[HSE06] α-Al₂O₃ (R-3c), complex of substitutional F on the O site and substitutional Ca on the Al site, lowest-energy configuration for each charge state (remark: the supercell may bias an open shell's anisotropy; not checked against measurements): transition level above the valence band top at a hydrostatic volume change of -1.5% (+1/0) = 0.658 eV, transition level above the valence band top at a hydrostatic volume change of +1.5% (+1/0) = 0.694 eV, transition level above the valence band top at -2% biaxial strain in the (001) plane (+1/0) = 0.671 eV, transition level above the valence band top at +2% biaxial strain in the (001) plane (+1/0) = 0.481 eV, transition level above the valence band top at -1% strain under uniaxial stress along [100] in the most favourable orientation (+1/0) = 0.695 eV, transition level above the valence band top at +1% strain under uniaxial stress along [100] in the most favourable orientation (+1/0) = 0.672 eV
[HSE06] baddeleyite-type HfO₂, complex of substitutional Zr on the Hf site and substitutional S on the O site, lowest-energy configuration for each charge state (remark: its two charges lie on unlike sites or axes; not checked against measurements): transition level above the valence band top at a hydrostatic volume change of -1.5% (+2/0) = 2.019 eV, transition level above the valence band top at a hydrostatic volume change of +1.5% (+2/0) = 2.075 eV, transition level above the valence band top at -2% biaxial strain in the (001) plane (+2/0) = 2.184 eV, transition level above the valence band top at +2% biaxial strain in the (001) plane (+2/0) = 1.977 eV, transition level above the valence band top at -1% strain under uniaxial stress along [100] (+2/0) = 2.049 eV, transition level above the valence band top at +1% strain under uniaxial stress along [100] (+2/0) = 2.042 eV
[HSE06] monoclinic ZrO₂, complex of substitutional Nb on the Zr site and substitutional Cl on the O site, lowest-energy configuration for each charge state (remark: the supercell may bias an open shell's anisotropy; not checked against measurements): transition level above the valence band top at a hydrostatic volume change of -1.5% (0/-1) = 5.069 eV, transition level above the valence band top at a hydrostatic volume change of +1.5% (0/-1) = 4.999 eV, transition level above the valence band top at -2% biaxial strain in the (001) plane (0/-1) = 5.078 eV, transition level above the valence band top at +2% biaxial strain in the (001) plane (0/-1) = 5.000 eV, transition level above the valence band top at -1% strain under uniaxial stress along [100] (0/-1) = 5.065 eV, transition level above the valence band top at +1% strain under uniaxial stress along [100] (0/-1) = 4.985 eV
[HSE06] beta-Ga₂O₃ (C2/m), complex of a H interstitial defect and substitutional Fe on the Ga site, lowest-energy configuration for each charge state (remark: the supercell may bias an open shell's anisotropy; not checked against measurements): transition level above the valence band top at a hydrostatic volume change of -1.5% (+1/0) = 3.104 eV, transition level above the valence band top at a hydrostatic volume change of +1.5% (+1/0) = 3.046 eV, transition level above the valence band top at -2% biaxial strain in the (001) plane (+1/0) = 3.217 eV, transition level above the valence band top at +2% biaxial strain in the (001) plane (+1/0) = 2.869 eV, transition level above the valence band top at -1% strain under uniaxial stress along [100] (+1/0) = 3.096 eV, transition level above the valence band top at +1% strain under uniaxial stress along [100] (+1/0) = 3.054 eV
[HSE06] zinc-blende GaAs (F-43m), complex of substitutional Sn on the Ga site and substitutional N on the As site, lowest-energy configuration for each charge state: transition level above the valence band top at a hydrostatic volume change of -1.5% (0/-1) = 1.126 eV, transition level above the valence band top at a hydrostatic volume change of +1.5% (0/-1) = 1.070 eV, transition level above the valence band top at -2% biaxial strain in the (001) plane in the most favourable orientation (0/-1) = 1.037 eV, transition level above the valence band top at +2% biaxial strain in the (001) plane in the most favourable orientation (0/-1) = 0.903 eV, transition level above the valence band top at -1% strain under uniaxial stress along [110] in the most favourable orientation (0/-1) = 1.019 eV, transition level above the valence band top at +1% strain under uniaxial stress along [110] in the most favourable orientation (0/-1) = 1.021 eV
[HSE06] cubic BAs (F-43m), vanadium (V, which isn't a vacancy) on B's site, in its lowest form at each charge (remark: not checked against measurements): transition level above the valence band top at a hydrostatic volume change of -1.5% (0/-1) = 1.467 eV, transition level above the valence band top at a hydrostatic volume change of +1.5% (0/-1) = 1.629 eV, transition level above the valence band top at -2% biaxial strain in the (001) plane in the most favourable orientation (0/-1) = 1.287 eV, transition level above the valence band top at -1% strain under uniaxial stress along [110] in the most favourable orientation (0/-1) = 1.440 eV, transition level above the valence band top at +1% strain under uniaxial stress along [110] in the most favourable orientation (0/-1) = 1.541 eV